CuClI (P-1) (P-1 chemical order, 62% hetero-pairs) was studied in DFT-LDA, where its calculated E_gap equals 0.00 eV.

Within HSE06 hybrid DFT, Ba2Mg4CoPt (Amm2) (Amm2 chemical order, 44% hetero-pairs) is found to have a calculated E_gap of 0.00 eV.

Within r2SCAN meta-GGA, VMoF6 (I4/mmm) is found to have a calculated E_gap of 0.00 eV.

Within vdW-DF2, ordered Mg0.8Zn0.2S (R3m) is found to have a calculated E_gap of 2.49 eV.